Within DFT-PBEsol, Ca4RhAu3 (R-3m, rhombohedral) is found to have a volume of 21.8 Å³ per atom.
The (100) facet of MnFeGe (Pnma, orthorhombic) (12.8 Å thick film) was studied in DFT-PBEsol, where its mean distance to the nearest neighbour equals 2.380 Å, its distance between the film's outermost nuclei equals 11.55 Å and its shortest distance between two atoms equals 2.277 Å.
Within DFT (LDA), the (001) surface of Cs2ZrCl4Br2 (C2/m) (12.2 Å film) is found to have an electron affinity of 3.45 eV.
CaAlGeO4F (C2/c, monoclinic) was studied in DFT-r2SCAN, where its energy of formation equals -2.97 eV per atom.
The neutral point defect Cu_Ag (next to 2 Ag, 6 Cu and 4 Sn) in Ag2Cu3NiSn2 (Pm, monoclinic) (32-atom supercell) was studied in DFT-HSE06, where its density of states within about 0.4 eV of the Fermi level equals 0.274 states/eV per atom.
Within DFT-PBEsol, Co4Ni8Cu (C2/m, monoclinic) is found to have an energy of formation of 0.02 eV per atom.
The (11-20) facet of Cr2HfVN4 (R3m, rhombohedral) (4.5 Å thick film) was studied in DFT-PBEsol, where its surface energy equals 2.39 J/m².
Within DFT-r2SCAN, the (010) facet of K2BeO2 (P21/c, monoclinic) (11.5 Å thick film) is found to have a surface energy of 0.48 J/m².
Within DFT-r2SCAN, ZrSi2O6 (C2/c, monoclinic) (remark: doubtful) is found to have a mean electron mass of 4.23 electron masses.
Within r2SCAN+rVV10, the point defect Fe_Zn (next to 3 Se and 1 Te) in ordered ZnSe0.8Te0.2 (Cm, monoclinic) (1-in-15 replacement) is found to have a net spin moment of the cell of 4 μB and a largest spin moment on one atom of 3.409 μB.
The point defect Cu_Ag in La3Ag2Al7 (R-3m, rhombohedral) (1-in-8 replacement) was studied in DFT-r2SCAN, where its density of states within about 0.4 eV of the Fermi level equals 0.378 states/eV per atom.
Within PET-OMat-S (machine-learned potential), the (010) facet of Cu2HgSiSeTe3 (Cm, monoclinic) (8.5 Å thick film) (remark: doubtful: the cells may differ in a second way, such as a distortion that only some of them made, so their differences needn't come from the stated change) is found to have a surface energy of 0.34 J/m².